First-principles data

DFT (PBE) run on CSiV2 (R-3m, No. 166), (11-20) surface plane, 7.2 Å thin film (remark: doubtful: it includes the strain energy of another functional's geometry) finished: surface energy = 2.4 J/m2
PET-OMAD-S (machine-learned potential) run on MoTe4W (P2_1/m, No. 11), neutral tungsten vacancy (V_W), 24-atom cell, μi = μi(pure element) (remark: doubtful: it includes the strain energy of another functional's geometry) finished: defect formation energy = 1.5 eV